Within GGA-PBEsol, perovskite SrTiO3 with 1 Sr vacancy and 1 O vacancy in 4 formula units (lowest arrangement found, stress-free, space group P1) (remark: not checked against measurements) is found to have a softest optical mode frequency at Γ (18 atoms per cell, LO-TO splitting not included) of 72 cm-1 and a max. optical phonon freq. at Γ (18-atom cell, no NAC) of 864 cm-1.